First-principles data

SrAlO3 (Pm-3m) by DFT-r2SCAN -> density of states within about 0.4 eV of the Fermi level 0.713 states/eV per atom, shear modulus (Hill average) 83.51 GPa, Young's modulus (Hill average) 215.1 GPa, elastic constant C11 288.1 GPa, elastic constant C12 109.2 GPa, elastic constant C44 79.77 GPa
BaSrPdAg (F-43m) by MS1 (remark: doubtful: it includes the strain energy of another functional's geometry) -> formation energy -0.33 eV per atom
LaThPt4Si4 (C2/m), neutral platinum antisite on the silicon site (PtSi) (site 2 of 2), supercell of 30 atoms by DFT-HSE06 -> density of states within about 0.4 eV of the Fermi level 0.399 states/eV per atom
Na6H2Cl3F (Cm) by DFT-PBEsol (remark: doubtful) -> hole mass (harmonic mean over directions) 2.236 m_e
ordered CuTe0.5Se1.5 (Cc) by DFT-r2SCAN -> formation energy -0.08 eV per atom
(101) La3Ag2Zn surface (P4/mmm), slab thickness = 10.6 Å by DFT-HSE06 (remark: doubtful) -> density of states within about 0.2 eV of the Fermi level 0.792 states/eV per atom
Pb4Sb2O (I4mm) by DFT-PBEsol -> formation energy -0.25 eV per atom
Ba4SrSn3O12 (Im-3m), neutral native barium interstitial (Ba_i), supercell of 40 atoms by r²SCAN+SOC -> density of states within about 0.4 eV of the Fermi level 0.584 states/eV per atom
Sr2MoAlO6 (Fm-3m), neutral Al-on-Mo antisite, 40-atom cell by DFT-r2SCAN -> mean outward shift of the defect site's first shell of neighbours 0.008 Å, largest shift of a host atom 0.134 Å
Fr2KCdF6 (I4/m), neutral vacant fluorine site (VF) (site 1 of 2), supercell of 30 atoms by SG4 (remark: doubtful: a label or description may not fit the structure that was computed) -> density of states within about 0.4 eV of the Fermi level 0.583 states/eV per atom
(001) Mn6Co5Ni surface (Immm), slab thickness = 6.0 Å by HISS -> calculated band gap 0.00 eV
NaFeSO4F (P-1) by HISS (remark: doubtful) -> calculated widest gap near the Fermi level 5.984 eV
MgSnSi2O6 (R3), 2D sheet, 1-layer-thick film by rev-vdW-DF2 (remark: doubtful) -> electron affinity 1.57 eV
Fe2TlSe2 (I4/mmm) by WC -> density of states within about 0.4 eV of the Fermi level 0.706 states/eV per atom, spin polarisation near the Fermi level -33.10 %, largest spin moment on one atom 2.925 μB
Ca2RhIn3 (P63/mmc) by DFT-PBEsol -> formation energy -0.50 eV per atom
In3GaAlSb5 (Imm2) by DFT-r2SCAN -> mean electron effective mass 0.03 electron masses
(100) Cs2AuH5 surface (I4mm), slab thickness = 9.3 Å by DFT-HSE06 -> surface energy 0.14 J/m²
Zr2In (C2/m) by MACE-MPA-0 (machine-learned potential) (remark: without LO-TO splitting) -> highest zone-center phonon frequency 166 cm⁻¹
RaPdO2 (Cmcm), nitrogen-on-oxygen substitution (NO), 1 out of 16 by DFT-r2SCAN (remark: doubtful) -> calculated widest gap near the Fermi level 0.543 eV
Sb4S3SeTe2 (Cm), Bi substituting for Sb (next to 6 Te), 1 in 12 by PET-MAD-S 1.6 (machine-learned potential) (remark: doubtful: it includes the strain energy of another functional's geometry) -> substitution energy -0.26 eV
(10-10) LuIrAl surface (P-62m), slab thickness = 12.0 Å by PET-OMat-S (machine-learned potential) -> surface energy 1.41 J/m²
La3IrPd2Sn3 (P-62m) by r²SCAN+SOC -> density of states within about 0.2 eV of the Fermi level 0.387 states/eV per atom
Li3BrI2 (Imm2) by DFT-PBEsol -> volume 29.2 Å³ per atom
Zn4SnPbTe8 (Amm2) by DFT-r2SCAN -> formation energy -0.36 eV per atom
NbPd4 (I4/m), (100) surface, 12.5 Å film by DFT (LDA) -> density of states within about 0.2 eV of the Fermi level 0.671 states/eV per atom
Fe2Co3 (P3m1), Al substituting for Fe (site 1 of 4), 6.25% Al by MS-PBEl -> density of states within about 0.4 eV of the Fermi level 0.955 states/eV per atom, spin polarisation near the Fermi level -37.47 %, largest spin moment on one atom 2.447 μB
beta-zinc pyrovanadate (C2/m) by mBJ -> onset of strong absorption (10 per μm) 2.911 eV, reflectance at 589 nm 16.62 %, refractive index at 589 nm 2.377, extinction coefficient at 589 nm 0.000, refractive index at 193 nm 1.873, extinction coefficient at 193 nm 1.317
Mn2Fe5Al (I4/mmm) by DFT-PBEsol -> lowest optical phonon at the zone centre (negative if imaginary) 189.5 cm⁻¹
Ga6AlAs7 (C2), neutral fluorine interstitial defect (F_i), supercell of 56 atoms by DFT-HSE06 -> calculated widest gap near the Fermi level 1.517 eV, calculated gap between filled and empty levels 0.000 eV
SnGe5 (Cm), In substituting for Sn, 1 in 6 by DFT-HSE06 (remark: doubtful: it includes the strain energy of another functional's geometry) -> substitution energy 0.43 eV
wolframite-type ScNbO4 (P2/c), Cd substituting for Nb, 1 in 4 by DFT-r2SCAN -> lattice constant a 4.842 Å, lattice constant b 5.745 Å, lattice constant c 5.180 Å, mean distance from the doped site to its 6 nearest neighbours 2.196 Å, change in volume per atom 3.192 %
K2TaNbO6 (Imm2) by DFT-HSE06 -> calculated widest gap near the Fermi level 3.557 eV, calculated gap between filled and empty levels 3.557 eV [observed: KTa0.5Nb0.5O3 (alloy): band gap = 3.6 eV]